r2SCAN on HSE06 geometries gives the (Be<sub>Al</sub> + V<sub>N</sub>) complex in AlN (charge -1, spin 1/2, about Cs symmetry, nucleus: N with 4 Al at 1.88 to 1.91 Å, 1.91 Å from the atom with the most spin, mean of 2 alike) (remark: in a test radical the isotropic part was over 25% off the all-electron value) an isotropic part of the nitrogen-14 hyperfine tensor of 15.6 MHz and a dipolar hyperfine coupling T of ¹⁴N (A∥ = A<sub>iso</sub> + 2T) of 1.21 MHz.
r2SCAN meta-GGA predicts that an O atom (neighbours Ga at 1.83 Å (which has 4 O), Ga at 1.87 Å (4 O), Zn at 2.04 Å (5 O); 2.43 Å from the defect) at interstitial H (charge -1; as H on metal; nearest metals Ga at 1.5 Å, Zn at 2.2 Å, Ga at 2.7 Å, Ga at 3.0 Å and Ga at 3.3 Å) in a-Ga-Zn-O (cation ratio Ga:Zn = 5:1) (remark: not checked against measurements; a learned potential made the glass; usually not the lowest form at this charge; includes a lasting rearrangement of the glass; without the cell's charged background, about 0.2 eV higher per unit of positive charge; with the core hole its sign may differ) has an initial-state ΔBE(O 1s) vs. the O mean in the defect-free film of -0.18 eV and an initial-state chemical shift of the O 1s XPS binding energy from the same atom's defect-free value of 0.44 eV.
r2SCAN meta-GGA gives Fe<sub>Ir</sub> in IrSi in Pnma (remark: not checked against measurements) a heat of solution of iron (references: bulk Fe and bulk Ir) of 0.84 eV.
HSE06 ΔSCF on r2SCAN+rVV10 geometries predicts that a C atom (in C6H19HfN4; bonded to 3 H and N; one of 2 alike) of the adsorbed product of the step O-Hf(NEtMe)3* + N2H4 → O-Hf(NEtMe)2(NHNH2)* + HNEtMe (earlier: Hf(NEtMe)4 binds at O-H and loses NEtMe as HNEtMe) on low-cristobalite SiO<sub>2</sub> (101) facet terminated by single silanols at 4.9/nm² (surface coverage 0.61 nm⁻²) (remark: not checked against measurements; the product may have lower forms) has a core-level C 1s binding-energy shift relative to C bonded to 3 H and N in gaseous Hf(NEtMe)4, a mean over 4 such atoms of 0.09 eV.
ωB97M-V//ωB97X-D3(BJ) predicts that the gas-phase dissociation YCl2(NEt2)⁻ (rearranged) → YCl(NEt2) + Cl⁻ (remark: not checked against measurements) has a 0 K dissociation energy of 2.77 eV.
r2SCAN+rVV10 gives anion-substituted t-phase ZrO<sub>2</sub> (P42/nmc) with 3.12% N and 3.12% H on anion sites (no applied stress or strain, modeled with a Zr<sub>32</sub>O<sub>60</sub>N<sub>2</sub>H<sub>2</sub> cell) a mean bond length around Zr of 2.159 Å and a mean bond length around H of 2.155 Å.
HSE06-D3(BJ)//r2SCAN+rVV10 with a ωB97M-V cluster correction predicts that the reaction Cl* + H* → HCl(g) (recombinative desorption) at the two atoms of the upper terrace's last dimer (Si-Cl and Ge-H) on otherwise H-covered Si(001)-2×1 with rebonded SB steps (4.73 nm² cell) (remark: r2SCAN+rVV10 missed its lab check on barriers; no saddle was found) has an energy barrier of 2.74 eV.
PBEsol on HSE06 geometries gives F on O's site next to Y on Hf's site in monoclinic HfO2 in P21/c (charge -1, spin 1/2, on the O site with 3 Hf at a mean 2.08 Å, about C1 symmetry, nucleus: O with 4 Hf at 2.12 to 2.29 Å, 2.12 Å from the atom with the most spin) an isotropic part of the ¹⁷O hyperfine tensor of -1.23 MHz, an A<sub>dip</sub>(¹⁷O) (A∥ = A<sub>iso</sub> + 2A_dip) of -6.14 MHz, a ¹⁷O nuclear quadrupole coupling e²Qq/h of 0.28 MHz and a Voronoi atomic spin population ρ of 0.078 electrons.
HSE06 hybrid DFT predicts that near-interface V_N, SiO<sub>2</sub> on the polar faces of GaN (0.7 Å into the GaN from interface 2, the N face, (000-1), of GaN against SiO2, at a site bonded to 3 Ga + 1 Si, Fermi level at the VBM of GaN, against N2 molecules) (remark: one site in one model; the defect moves or rebonds away from this site; not checked against measurements) has a formation energy of the defect with charge q = +2 of -0.32 eV and a formation energy of the defect with charge q = +1 of -0.02 eV.
r2SCAN meta-GGA predicts that C on Al's site next to C on Al's site in alpha-Al2O3 in R-3c (charge +4, Ci symmetry, local vibrational mode: the 4th highest of 6, shared by the defect's C and C) has an inclination to the c axis of the motion of one atom of the defect's carbon pair of 90 deg.
r2SCAN+rVV10 gives the initially bare GaAs(110) surface at HCl coverage of 8.9 nm⁻² (cell area 1.35 nm²) (remark: a rebuilt layer, which a real surface needn't reach) a mean Bader charge before modification of surface As bonded to 1 H of the added atoms of -0.73 e, a ⟨q<sub>Bader</sub>⟩ after modification, surface As coordinated by 1 added H of -0.30 e, an average backbond length to Ga before the modification for surface As bound to 1 of the added H (intact backbonds only) of 2.449 Å and a mean bond distance from surface As carrying 1 added H to its back-bonded Ga neighbours, intact bonds, after modification of 2.441 Å.
ωB97M-V/SMD//B3LYP-D4 gives Si-N bond breaking by acid hydrolysis (H<sub>3</sub>O⁺ in water, Si3N4 cluster model Si(OH)<sub>3</sub>-NHSiH<sub>3</sub>) (associative path, 1 extra explicit water, 1 M etchant) (remark: this method missed its lab check; with so few waters the separated reactants lie too high, so the etchant seems too reactive) a ΔG(separated reactants → reactant complex) at 25 °C of 9.5 kJ mol⁻¹, a relative Gibbs energy of TS1 (Si-O formation, 25 °C, separated reactants taken as zero) of 15.3 kJ mol⁻¹, a free energy ΔG of the reaction intermediate referenced to infinitely separated reactants (adduct, 25 °C) of 9.1 kJ mol⁻¹, a G(TS2) − G(separated reactants) for Si–N bond breaking with H transfer at 25 °C of 23.8 kJ mol⁻¹ and a relative free energy of the product complex (PC) at 25 °C, with the sum of the isolated reactants set to zero of -49.8 kJ mol⁻¹.
HSE06 on r2SCAN geometries gives a Zn atom (bonded to 4 O; 3.87 Å from the defect) at interstitial H (charge -1; as a hydroxyl; nearest metals Zn at 2.3 Å, Zn at 2.4 Å, Ga at 2.6 Å, Zn at 2.9 Å and Ga at 2.9 Å) in amorphous Ga-Zn oxide (Ga:Zn = 1:1) (remark: such values missed their lab check; a learned potential made the glass; metals trap two of the electrons; includes a lasting rearrangement of the glass) a ⁶⁷Zn quadrupole coupling C_Q (eQV_zz/h) of 13.2 MHz.
RPBE//rev-vdW-DF2 predicts that the reaction 8 ZrCpCl3(g) + SiCl4(g) + 20/3 H2(g) → ZrSi(s) + 7 ZrCl4(g) + 20/3 C2H4(g) + 40/3 C2H2(g) (remark: this method missed its lab check, putting depositions too far uphill) has an electronic contribution to the reaction energy of 29.31 eV, a Gibbs reaction energy at 200 °C, all gases at 1 bar each of 18.61 eV, a Gibbs reaction energy at 300 °C, all gases at 1 bar each of 16.48 eV and a Gibbs reaction energy at 400 °C, all gases at 1 bar each of 14.37 eV.
rev-vdW-DF2//r2SCAN+rVV10 predicts that the reaction Sn(OiPr)* + F* + iPrOH(g) → Sn(OiPr)2* + HF(g) at a top Sn atom (originally bonded to 5 O and 1 F) on fluorinated (110)-oriented rutile SnO<sub>2</sub> with a surface fluorine concentration of 9.3 atoms nm⁻² (cell area 1.29 nm²) (remark: not checked against measurements; a state may be metastable; sensitive to the slab's thickness) has a reaction energy of ligand uptake of 1.77 eV.
RPBE on r2SCAN geometries predicts that gallium hopping between interstitial positions in TiC in Fm-3m (remark: not checked against measurements) has a barrier to long-range 3D migration of 3.10 eV, a dissolution energy of Ga at the rate-limiting saddle point (reference: bulk gallium) of 8.97 eV, an energy of the true interstitial relative to the lowest-energy configuration, in which it occupies a host site of 1.28 eV and an activation energy for migration as a true interstitial, with no stop on a host atom's site of 1.82 eV.
HSE06 ΔSCF on r2SCAN geometries gives a Ga atom (neighbours O at 1.87, 1.87, 1.95, 1.98 and 2.20 Å; nearest metal Ga at 2.89 Å; 2.14 Å from the defect) at an O vacancy (charge +2; the missing O was bonded to 2 In and 2 Ga; nearest metals Ga at 2.0 Å, Ga at 2.1 Å, In at 2.4 Å, In at 2.5 Å and Ga at 3.2 Å) in a-In-Ga-O (cation ratio In:Ga = 1:1) (remark: not checked against measurements; a learned potential made the glass; without the cell's charged background, about 0.2 eV higher per unit of positive charge) a Ga 2p core-level binding energy shift relative to the Ga average in the defect-free film of 0.04 eV.
HSE06 on r2SCAN+rVV10 geometries gives layered hexagonal AlN co-doped with 16.7 cat% Be and 16.7 cat% Sn, held flat (fully relaxed, single Al<sub>32</sub>Be<sub>8</sub>Sn<sub>8</sub>N<sub>48</sub> SQS) (remark: not checked against measurements) an E − E<sub>wz</sub> of 290.7 meV per formula unit.
binary-encounter-Bethe (BEB) theory on G0W0 levels//ωB97X-D3(BJ) gives gaseous SiCl2(NHMe2) (name: dichloro(dimethylamine)silicon) (remark: not checked against measurements) a 10 eV total electron ionisation (EI) cross-section of 0.429 Å², a 12 eV total electron ionisation (EI) cross-section of 1.29 Å², a 15 eV total electron ionisation (EI) cross-section of 3.68 Å², a 20 eV total electron ionisation (EI) cross-section of 8.09 Å², a 30 eV total electron ionisation (EI) cross-section of 14.2 Å² and a 50 eV total electron ionisation (EI) cross-section of 18.7 Å².
PW6B95-D3(BJ)//ωB97X-D3(BJ) gives the product complex of the gas-phase abstraction RhH(PF3)4 + NH2 → Rh(PF3)4 + NH3 (doublet) (remark: not checked against measurements) an enthalpy at 298 K with respect to the infinitely separated reactants of -178.1 kJ mol⁻¹.
RPBE predicts that three-coordinated Ge defect (2 × Ge, 1 × O neighbors) near the interface of Ge(001) with HfO<sub>2</sub> (0.4 Å into the Ge from interface 2, the lower (001) face of Ge against HfO2, total charge 0, reaction: Ge-H + H2O → Ge-OH + H2) (remark: one path at one site in one model; an end point may not be fully relaxed; may include a change elsewhere in the stack; more than one step, with one saddle converged; no saddle lies above both ends; not checked against measurements) has a saddle-point energy measured from the neutral passivated site and a gas-phase H<sub>2</sub>O molecule at infinite separation of 0.97 eV.
PBE0-D3(BJ)/SMD//B3LYP-D4 predicts that the breaking of the Si–O bond by an aqueous H<sub>2</sub>F<sub>3</sub>⁻ ion in a Si(NH<sub>2</sub>)(OH)<sub>2</sub>-OSiH<sub>3</sub> cluster representing silicon oxynitride (extra explicit waters: 3, etchant: 1 M, mechanism: associative) (remark: this method missed its lab check; the change with temperature is unreliable; probably overstates the barrier, as another protonated group would leave first) has a common logarithm of the transition-state theory (TST) rate per bond per second in 1 molar etchant at 80 °C of 6.0.
r2SCAN meta-GGA gives the (Ga<sub>Zr</sub> + Sr<sub>Zr</sub>) complex in baddeleyite (ZrO<sub>2</sub>) (net charge -3 e) (remark: such values missed their lab check) an initial-state O 1s core-level binding energy shift relative to the pristine crystal for an atom 4.4 Å from the defect center of -0.86 eV.
RPBE gives nitrogen diffusion along the Σ=13 (431)[-111] symmetric tilt boundary of body-centred cubic Mo (remark: the same calculation in r2SCAN missed its lab check) an energy of substitutional N above the most favourable N configuration there of 0.61 eV and an interstitial nitrogen energy relative to the most stable nitrogen state there of 0.00 eV.
rev-vdW-DF2 gives SiH<sub>3</sub>F on (010)-oriented NiSi with a mixed Ni/Si terminating layer (crystal axes chosen so that b < a < c) a smallest bond length between Si of the adsorbate and Ni of the surface of 2.28 Å, a smallest bond length between H of the adsorbate and Ni of the surface of 1.60 Å, a F–Si bond length in the adsorbate of 1.62 Å and a longest Si-H bond length in the adsorbate of 1.71 Å.
HSE06 hybrid DFT predicts that the (Al<sub>Si</sub> + H<sub>i</sub>) complex in sinoite (Si<sub>2</sub>N<sub>2</sub>O) (global-minimum configuration found for each charge state) (remark: the pair may not be bound; not checked against measurements) has a (0/−2) charge transition level above the VBM of 4.73 eV, a dε(0/-2)/dP, referenced to the VBM of 25 meV/GPa and a pressure coefficient of the depth of the (0/-2) charge transition level below the conduction band edge of 33 meV/GPa.
r2SCAN+rVV10//rev-vdW-DF2 gives CH<sub>3</sub>CH<sub>2</sub>CH<sub>3</sub> on the Al/Cu-terminated (101) facet of the θ phase of CuAl<sub>2</sub> (remark: the same calculation in rev-vdW-DF2 missed its lab check) an adsorption energy (negative values indicate binding) of -0.28 eV and an energy of formation from CH<sub>4</sub>(g) and H<sub>2</sub>(g) of 1.23 eV.
r2SCAN+rVV10 predicts that a surface Cu atom (bonded to 8 Cu, and to 2 O of the adsorbate; level with the adsorbate-free surface's top heavy atom) beside reacted H2O2 (split into 2 × OH (on Cu)) on bare Cu(100) (coverage 0.99 per nm²) (remark: other products may be lower) has a smallest bonded Cu–Cu distance of 2.50 Å, a longest Cu–Cu bond length of 2.56 Å and a Cu–O(ads) bond length of 2.15 Å.
ωB97M-V/SMD//B3LYP-D4 with no outer waters predicts that [Mn(HSO<sub>4</sub>)(H<sub>2</sub>O)<sub>5</sub>]+ in water (octahedral, sextet, ligand bound by 1 sulfuryl O, protonated at sulfuryl O; ligand, in any protonation state: sulfate) has a Wiberg bond order from Mn to the ligand's sulfuryl O of 0.16, a lowest Mn–OH2 Wiberg bond index of 0.12 and a max. WBI(Mn–OH2) of 0.16.
r2SCAN meta-GGA predicts that the O atom (of those within 4 Å) whose 1s level changes most at an O vacancy (charge +2) in low-density a-InGaZnO<sub>4</sub> model with ρ = 4.75 g·cm⁻³ (remark: such values missed their lab check; a learned potential made the glass; some sites aren't minima in HSE06; some sites include a lasting rearrangement of the glass) has an average absolute ¹⁷O quadrupole coupling constant C_Q for the 6 sites where O is bonded to 1 In and 2 Ga of 5.08 MHz.
PBEsol on r2SCAN geometries predicts that vacancy-mediated beryllium diffusion in TiN in Fm-3m (substitutional on the Ti site, paired with V_Ti) (remark: not checked against measurements; activation energies built on it missed their lab check) has a barrier to long-range 3D migration of 3.16 eV and a highest saddle-point energy for solute jumps, relative to the most stable solute–vacancy pair of 3.16 eV.
RPBE//r2SCAN+rVV10 gives the reaction AlCl3 → AlCl2* + Cl* (dissociative adsorption) on bare wurtzite ZnO(10-10) (1.34 nm² cell) (remark: r2SCAN+rVV10 missed its lab check on barriers) a ΔE‡ relative to the adsorbed reactants of 0.19 eV, a relative energy of the TS (separated reactants = 0) of -1.95 eV and a backward energy barrier of 0.31 eV.